Simulation summary

CaPd3V4O12 (space group Im-3), Ga substituting for V, 1 in 8 by DFT (PBEsol) -> substitution energy 1.94 eV
BaCu3S3 (space group R-3), I substituting for S, 1 in 12 by DFT (PBEsol) -> substitution energy 0.06 eV
cubic antiperovskite Ca3GeO (space group Pm-3m), Cl substituting for Ge, 1 in 8 by optPBE-vdW (remark: doubtful: the k-mesh, or the interpolation on it, may be too coarse) -> substitution energy 0.54 eV
Fe5Si3 (space group No. 193), point defect Ru_Fe (8-fold site), sublattice concentration 1/20 by r2SCAN meta-GGA -> substitution energy 0.07 eV
β1-Ni3Si, point defect Cd_Ni, sublattice concentration 1/24 by DFT (PBEsol) -> substitution energy 2.09 eV
delafossite ScCuO2 (space group R-3m), Si substituting for O, 1 in 14 by HSE06 hybrid DFT -> substitution energy 8.32 eV
CaYSe2 (space group No. 123), point defect Na_Ca, sublattice concentration 1/8 by r²SCAN+SOC (remark: doubtful: it includes the strain energy of another functional's geometry) -> substitution energy 0.64 eV
MgI2 (space group No. 156), point defect Te_I (site 3 of 6), sublattice concentration 1/24 by r²SCAN+D3(BJ) -> substitution energy 2.47 eV